compound & space group & case & method & result \\
\hline
Ba2NiSi3 & P-62m, No. 189 & NM calculation & DFT (PBE) & volumetric mass density 4.20 g/cm³; E_coh per atom 4.06 eV/atom; density of states at the Fermi energy 0.44 per eV per atom \\
Sr2WO4F2 & P-1, No. 2 & - & r2SCAN meta-GGA & volume per atom 15 Å³/atom \\
MgMnCd2 & Fm-3m, No. 225 & - & r2SCAN meta-GGA & maximum magnetic moment on an individual atom 4.16 μB; spontaneous magnetization 0.61 T; Fermi-level spin polarization magnitude 25 %; FM stabilisation energy against the most favourable competing order 64.6 meV per magnetic atom \\
Rb2SiAs2 & Ibam & - & r2SCAN meta-GGA & volumetric mass density 3.57 g/cm³; energy relative to the most stable decomposition products -96 meV per atom; E_coh per atom 2.96 eV/atom \\